First-principles data

Task: estimate the TASK result for PbHfSe3 (Amm2).
Answer: directionally averaged hole effective mass (harmonic mean) 0.535 mₑ and median energy of optical excitations 4.447 eV